DFT results

wurtzite GaAs in P63mc
functional: PET-OMat-S (machine-learned potential)
lowest optical phonon at the zone centre (negative if imaginary): 52.38 cm⁻¹

CoCuSn2 in P-3m1
functional: MS2
density of states within about 0.2 eV of the Fermi level: 0.582 states/eV per atom
mean Fermi velocity: 5.966 10⁵ m/s

tetragonal ordered PbZr0.5Hf0.5O3 in P4mm, No. 99
functional: PBE
hole mass (harmonic mean over directions): 0.626 m_e

orthorhombic ordered Si0.5Ge0.5 in Imm2, No. 44, at the lattice parameters of SiSn
functional: GFN1-xTB (tight binding)
shear modulus (Hill average): 23.09 GPa
Young's modulus (Hill average): 60.22 GPa
Poisson's ratio (Hill average): 0.304
longitudinal speed of sound in a polycrystal: 5.303 km/s
transverse speed of sound in a polycrystal: 2.813 km/s
elastic Debye temperature: 305.8 K

wolframite-type zinc tungsten oxide, strained +3% in shear between [100] and [010]
functional: PBEsol
remark: doubtful
hole mass (harmonic mean over directions): 1.087 m_e

orthorhombic Fe2CaSb3O8 in Ama2, No. 40
functional: PBE+U
formation energy: -1.92 eV/atom

orthorhombic PbBeF4 in Pnma, No. 62
functional: rev-vdW-DF2
remark: doubtful
hole mass (harmonic mean over directions): 2.213 m_e

palladium, +2% equibiaxial strain in (001)
functional: PBEsol
density: 12.05 g/cm³
mean distance to the nearest neighbour: 2.726 Å
shortest distance from Pd to its first shell of neighbours: 2.726 Å
longest distance from Pd to its first shell of neighbours: 2.795 Å
strain normal to the (001) plane: -3.063 %
expt.: unstrained Pd (Fm-3m): density = 12.02 g/cm³ (wrought metal)

tetragonal PbTiO3 in P4mm, +3.6% biaxial strain in the (100) plane
functional: PBEsol
remark: doubtful
static dielectric constant: 156.3
expt.: unstrained PbTiO3 (tetragonal perovskite, P4mm): static permittivity = 200 (298 K)

trigonal ReMoW2S8 in P3m1, No. 156
functional: PBE+D3(BJ)
lattice constant a: 3.148 Å
lattice constant c: 24.05 Å
density: 7.291 g/cm³
mean distance to the nearest neighbour: 2.402 Å
shortest distance from W to its first shell of neighbours: 2.407 Å
longest distance from W to its first shell of neighbours: 2.408 Å

tetragonal Ag2NaSbS4 in I-42m, No. 121
functional: PET-OMAD-S (machine-learned potential)
lowest optical phonon at the zone centre (negative if imaginary): 35.87 cm⁻¹

tetragonal PbSnBa2O6 in P4/mmm, No. 123, pressure: 12 GPa
functional: BLYP
density of states within about 0.2 eV of the Fermi level: 0.071 states/eV per atom